Within r2SCAN-D4/SMD//B3LYP-D4, the aqueous cleavage of the Si-H bond of Si(SiH3)(PH2)(OH)-H (a cluster model of silicon with phosphorus) by HF2⁻ (3 further explicit waters, etchant at 1 mol/L, associative path) (remark: this method missed its lab check; the change with temperature is unreliable) is found to have a log₁₀(k_TST/s⁻¹) per bond (80 °C, [etchant] = 1 M) of 3.9.

the breaking of the Si–O bond by aqueous HF in a Si(NH2)(OH)2-OSiH3 cluster representing silicon oxynitride (3 further explicit waters, etchant at 1 mol/L, associative path) was studied in r2SCAN-D4/SMD//B3LYP-D4 (remark: this method missed its lab check; the change with temperature is unreliable; probably overstates the barrier, as another protonated group would leave first), where its log₁₀(k_TST/s⁻¹) per bond (80 °C, [etchant] = 1 M) equals 3.2.

the reaction in water in which HO2⁻ oxidizes the Si-H bond of SiH(GeH3)F-H (a molecular model of SiGe) (3 further explicit waters, etchant at 1 mol/L, multistep oxidation) was studied in ωB97M-V/C-PCM//B3LYP-D4 (remark: this method missed its lab check; the change with temperature is unreliable; probably too high, as this functional overestimates saddles with a long O-O bond), where its log₁₀(k_TST/s⁻¹) per bond (80 °C, [etchant] = 1 M) equals 1.2.

OH⁻-mediated Si–N bond breaking in the Si(NH2)F2-NHSiH3 cluster model of silicon nitride in water (3 further explicit waters, etchant at 1 mol/L, associative path) was studied in ωB97M-V/C-PCM//B3LYP-D4 (remark: this method missed its lab check; the change with temperature is unreliable; ωB97M-V's Si-N barriers are far below those from measured etch rates), where its log₁₀(k_TST/s⁻¹) per bond (80 °C, [etchant] = 1 M) equals 5.1.

Within ωB97M-V/C-PCM//B3LYP-D4, the aqueous cleavage of the Si-O bond of Si(CH3)2(CH2OC(O)(C(CH3)(=CH2)))-OCH3 by acid hydrolysis with H3O⁺ (3 further explicit waters, etchant at 1 mol/L, associative path) (remark: this method missed its lab check; the change with temperature is unreliable) is found to have a log₁₀(k_TST/s⁻¹) per bond (80 °C, [etchant] = 1 M) of 1.7 and a log₁₀(k_TST/s⁻¹) per bond (160 °C, [etchant] = 1 M) of 1.8.

Within ωB97M-V/C-PCM//B3LYP-D4, the attack of two HF molecules in water that cleaves the Ta–O bond of TaO(OH)2-OTaO(OH)2 (a molecular model of Ta2O5) (3 further explicit waters, etchant at 1 mol/L, its parts already together, a path on which the metal first binds the new group) (remark: this method missed its lab check; the change with temperature is unreliable; the metal has fewer neighbors than in many solids, so may react far more easily than its film; the metal may hold too few waters; ωB97M-V's barriers on metals are below measured ones; forms with a further bridge, which can be much lower, were left out) is found to have a per-bond log10 TST rate (rate in s⁻¹) for 1 M preassociated etchant at T = 80 °C of -1.4.

Within DLPNO-CCSD(T)/CBS//B3LYP-D4 plus ωB97M-V/SMD solvation, the aqueous oxidation of the Si-H bond of Si(SiH3)(CH3)(OH)-H (a cluster model of silicon with carbon) by HO2⁻ (3 further explicit waters, etchant at 1 mol/L, multistep oxidation) (remark: this method missed its lab check; the change with temperature is unreliable) is found to have a log₁₀(k_TST/s⁻¹) per bond (80 °C, [etchant] = 1 M) of 4.3.

Within ωB97M-V/C-PCM//B3LYP-D4, the aqueous cleavage of the Si-O bond of Si(OH)3-OSi(OH)F2 (a cluster model of SiO2) by acid hydrolysis with H3O⁺ (3 further explicit waters, etchant at 1 mol/L, associative path) (remark: this method missed its lab check; the change with temperature is unreliable; probably too high, as the hydronium must stay beside the bond) is found to have a log₁₀(k_TST/s⁻¹) per bond (80 °C, [etchant] = 1 M) of -1.6 and a log₁₀(k_TST/s⁻¹) per bond (160 °C, [etchant] = 1 M) of -0.7.

the H3O⁺-promoted hydrolysis of the Si–N bond of the Si3N4 model cluster Si(NH2)2F-NHSiH3 in water (6 further explicit waters, etchant at 1 mol/L, associative path) was studied in ωB97M-V/C-PCM//B3LYP-D4 (remark: this method missed its lab check; the change with temperature is unreliable; probably overstates the barrier, as another protonated group would leave first; ωB97M-V's Si-N barriers are far below those from measured etch rates), where its log₁₀(k_TST/s⁻¹) per bond (80 °C, [etchant] = 1 M) equals 5.8 and its log₁₀(k_TST/s⁻¹) per bond (160 °C, [etchant] = 1 M) equals 6.9.

the aqueous cleavage of the Ta-N bond of TaO(OH)2-NHTaO(OH)2 (a cluster model of the oxidised surface of a nitride of Ta) by OH⁻ (3 further explicit waters, etchant at 1 mol/L, hydrolysis) was studied in r2SCAN-D4/SMD//B3LYP-D4 (remark: this method missed its lab check; the change with temperature is unreliable; the metal has fewer neighbors than in many solids, so may react far more easily than its film; the metal may hold too few waters; ωB97M-V's barriers on metals are below measured ones; forms with a further bridge, which can be much lower, were left out), where its log₁₀(k_TST/s⁻¹) per bond (80 °C, [etchant] = 1 M) equals 8.7.

Within r2SCAN-D4/SMD//B3LYP-D4, Si–N bond cleavage by H3PO4 together with H3O⁺ in the silicon nitride cluster model SiF3-N(SiH3)2 in aqueous solution (3 further explicit waters, etchant at 1 mol/L, its parts already together, associative path) (remark: this method missed its lab check; the change with temperature is unreliable; ωB97M-V's Si-N barriers are far below those from measured etch rates) is found to have a per-bond log10 TST rate (rate in s⁻¹) for 1 M preassociated etchant at T = 80 °C of 6.3 and a per-bond log10 TST rate (rate in s⁻¹) for 1 M preassociated etchant at T = 160 °C of 5.6.

Within PBE0-D3(BJ)/SMD//B3LYP-D4, the aqueous cleavage of the Ge-Si bond of GeH(SiH3)F-SiH3 (a cluster model of SiGe) by HF (3 further explicit waters, etchant at 1 mol/L, associative path) (remark: this method missed its lab check; the change with temperature is unreliable; ωB97M-V's barriers for Ge and SiGe are far above those from measured etch rates) is found to have a log₁₀(k_TST/s⁻¹) per bond (80 °C, [etchant] = 1 M) of -11.2.